Calculated properties

amorphous phase of In-Ga-Zn-O with 4:2:3 cation stoichiometry, O atom (neighbours Zn at 1.99 Å (which has 5 O), In at 2.01 Å (4 O), In at 2.07 Å (5 O); 2.66 Å from the defect) at an O vacancy holding one H (charge +1; as H on metal; the missing O was bonded to 2 In and 1 Ga; nearest metals Ga at 1.6 Å, In at 2.1 Å, In at 2.9 Å, In at 3.1 Å and Ga at 3.2 Å) / LAK on r²SCAN geometries (remark: such values missed their lab check; a learned potential made the glass; the sign means little, as η is near 1) / quadrupole coupling C_Q of ¹⁷O: 5.12 MHz / field-gradient asymmetry η: 0.88
amorphous phase of In-Ga-Zn-O with 3:1:1 cation stoichiometry, O atom (neighbours Ga at 1.88 Å (which has 4 O), In at 2.13 Å (5 O), In at 2.20 Å (5 O), In at 2.59 Å (4 O); 2.74 Å from the defect) at an O vacancy (charge 0; the missing O was bonded to 2 In and 1 Zn; nearest metals In at 2.0 Å, Zn at 2.1 Å, In at 2.6 Å, In at 2.7 Å and Ga at 3.4 Å) / r²SCAN (remark: such values missed their lab check; a learned potential made the glass; it may ionize in a larger cell) / quadrupole coupling C_Q of ¹⁷O: 2.65 MHz / field-gradient asymmetry η: 0.39
glassy InGaZnO4, O atom (bonded to 3 In and 1 Ga; 3.05 Å from the defect) at an O vacancy holding one H (charge -1; as H on metal; the missing O was bonded to 1 In and 3 Zn; nearest metals In at 1.4 Å, Zn at 2.2 Å, Zn at 2.4 Å, Zn at 3.0 Å and In at 3.2 Å) / LAK on r²SCAN geometries (remark: such values missed their lab check; a learned potential made the glass; metals trap two of the electrons, and in HSE06 such forms are almost never as stable as charge +1; includes a lasting rearrangement of the glass) / quadrupole coupling C_Q of ¹⁷O: -2.59 MHz
amorphous phase of In-Ga-Zn-O with 10:1:1 cation stoichiometry, O atom (bonded to 3 In; to 4 In without the defect; 2.59 Å from the defect) at interstitial H (charge -1; as a hydroxyl; nearest metals Zn at 2.5 Å, In at 2.6 Å, In at 2.7 Å, In at 3.4 Å and In at 3.6 Å) / r²SCAN (remark: such values missed their lab check; a learned potential made the glass; it may ionize in a larger cell; metals trap two of the electrons, and in HSE06 such forms are almost never as stable as charge +1; includes a lasting rearrangement of the glass) / quadrupole coupling C_Q of ¹⁷O: 3.88 MHz / field-gradient asymmetry η: 0.35
amorphous In-Ga-Zn oxide (In:Ga:Zn = 1:4:1), O atom (bonded to 3 Ga at 1.81 to 1.98 Å), defect-free, quenched sample 1 / r²SCAN with semicore states (remark: such values missed their lab check; a learned potential made the glass; the sign means little, as η is near 1) / quadrupole coupling C_Q of ¹⁷O: 4.17 MHz
amorphous phase of In-Ga-Zn-O with 4:1:1 cation stoichiometry, O atom (bonded to 3 In; 3.08 Å from the defect) at an O vacancy holding one H (charge -1; as H on metal; the missing O was bonded to 4 In; nearest metals Ga at 1.7 Å, In at 1.7 Å, In at 1.8 Å, In at 3.2 Å and Zn at 3.6 Å) / HSE06 on r²SCAN geometries (remark: such values missed their lab check; a learned potential made the glass; it may ionize in a larger cell; metals trap two of the electrons, and in HSE06 such forms are almost never as stable as charge +1) / quadrupole coupling C_Q of ¹⁷O: 4.42 MHz
amorphous phase of In-Ga-Zn-O with 5:1:6 cation stoichiometry, O atom (bonded to 1 Ga and 3 Zn; 2.75 Å from the defect) at an O vacancy holding one H (charge +1; as H on metal; the missing O was bonded to 1 In, 1 Ga and 1 Zn; nearest metals Ga at 1.8 Å, In at 2.0 Å, Zn at 2.8 Å, In at 3.4 Å and Zn at 3.7 Å) / LAK on r²SCAN geometries (remark: such values missed their lab check; a learned potential made the glass) / quadrupole coupling C_Q of ¹⁷O: 3.90 MHz
amorphous In-Zn oxide (In:Zn = 1:1), O atom (bonded to 4 In; 2.67 Å from the defect) at an O vacancy holding two H (charge +2; as one H on metal and a hydroxyl; the missing O was bonded to 4 In; nearest metals In at 2.0 Å, In at 2.1 Å, In at 2.4 Å, In at 2.6 Å and In at 3.5 Å) / LAK on r²SCAN geometries (remark: such values missed their lab check; a learned potential made the glass) / quadrupole coupling C_Q of ¹⁷O: 1.99 MHz
amorphous phase of In-Ga-Zn-O with 5:1:3 cation stoichiometry, O atom (bonded to 2 In and 2 Zn; 3.29 Å from the defect) at an O vacancy holding two H (charge +2; as one H on metal and a hydroxyl; the missing O was bonded to 2 In and 1 Zn; nearest metals In at 2.0 Å, In at 2.1 Å, Zn at 2.3 Å, In at 3.2 Å and Zn at 3.3 Å) / r²SCAN (remark: such values missed their lab check; a learned potential made the glass) / quadrupole coupling C_Q of ¹⁷O: 2.32 MHz / field-gradient asymmetry η: 0.74
amorphous In-Ga-Zn oxide (In:Ga:Zn = 1:2:1), O atom (bonded to 3 In and 1 Ga; 3.90 Å from the defect) at interstitial H (charge -1; as a hydroxyl; nearest metals In at 2.5 Å, In at 2.6 Å, In at 2.6 Å, Ga at 2.9 Å and In at 3.0 Å) / r²SCAN (remark: such values missed their lab check; a learned potential made the glass; it may ionize in a larger cell; metals trap two of the electrons, and in HSE06 such forms are almost never as stable as charge +1; includes a lasting rearrangement of the glass) / quadrupole coupling C_Q of ¹⁷O: -1.24 MHz / field-gradient asymmetry η: 0.86
In-Ga-O in the amorphous phase (In:Ga at. ratio 1:1), O atom (bonded to 2 In and 2 Ga; to 2 In and 1 Ga without the defect; 3.41 Å from the defect) at interstitial H (charge -1; as a hydroxyl; nearest metals In at 2.4 Å, In at 2.5 Å, Ga at 2.8 Å, In at 2.9 Å and In at 3.0 Å) / HSE06 on r²SCAN geometries (remark: such values missed their lab check; a learned potential made the glass; it may ionize in a larger cell; metals trap two of the electrons, and in HSE06 such forms are almost never as stable as charge +1; includes a lasting rearrangement of the glass) / quadrupole coupling C_Q of ¹⁷O: 1.82 MHz
amorphous phase of In-Ga-Zn-O with 3:1:2 cation stoichiometry, O atom (bonded to 3 In and 1 Zn; 3.80 Å from the defect) at an O vacancy holding one H (charge +1; as H on metal; the missing O was bonded to 2 In, 1 Ga and 1 Zn; nearest metals Zn at 2.0 Å, In at 2.1 Å, Ga at 2.3 Å, In at 2.5 Å and Zn at 3.2 Å) / r²SCAN (remark: such values missed their lab check; a learned potential made the glass) / quadrupole coupling C_Q of ¹⁷O: 1.87 MHz / field-gradient asymmetry η: 0.40
glassy Ga2O3, O atom (bonded to 4 Ga; 2.88 Å from the defect) at an O vacancy holding two H (charge +2; as one H on metal and a hydroxyl; the missing O was bonded to 3 Ga; nearest metals Ga at 1.8 Å, Ga at 1.9 Å, Ga at 2.4 Å, Ga at 3.1 Å and Ga at 3.5 Å) / LAK on r²SCAN geometries (remark: such values missed their lab check; a learned potential made the glass) / quadrupole coupling C_Q of ¹⁷O: -1.76 MHz
amorphous phase of In-Ga-Zn-O with 2:1:1 cation stoichiometry, O atom (bonded to 1 In, 1 Ga and 1 Zn; 3.78 Å from the defect) at an O vacancy (charge +2; the missing O was bonded to 1 In, 2 Ga and 1 Zn; nearest metals Ga at 2.1 Å, Ga at 2.2 Å, In at 2.7 Å, Ga at 3.0 Å and Zn at 3.1 Å) / HSE06 on r²SCAN geometries (remark: such values missed their lab check; a learned potential made the glass; includes a lasting rearrangement of the glass) / quadrupole coupling C_Q of ¹⁷O: 4.91 MHz
amorphous phase of In-Ga-Zn-O with 1:3:2 cation stoichiometry, O atom (bonded to 1 In, 1 Ga and 1 Zn; 3.39 Å from the defect) at interstitial H (charge +1; as a hydroxyl; nearest metals Ga at 2.4 Å, Zn at 2.6 Å, In at 2.6 Å, Ga at 2.7 Å and Zn at 2.9 Å) / LAK on r²SCAN geometries (remark: such values missed their lab check; a learned potential made the glass) / quadrupole coupling C_Q of ¹⁷O: 5.86 MHz
Ga-Zn-O in the amorphous phase (Ga:Zn at. ratio 1:5), O atom (bonded to 1 Ga and 2 Zn; 2.49 Å from the defect) at an O vacancy holding one H (charge -1; as H on metal; the missing O was bonded to 1 Ga and 3 Zn; nearest metals Zn at 1.4 Å, Zn at 1.9 Å, Zn at 2.0 Å, Ga at 2.3 Å and Zn at 3.3 Å) / HSE06 on r²SCAN geometries (remark: such values missed their lab check; a learned potential made the glass; it may ionize in a larger cell; metals trap two of the electrons, and in HSE06 such forms are almost never as stable as charge +1) / quadrupole coupling C_Q of ¹⁷O: 3.52 MHz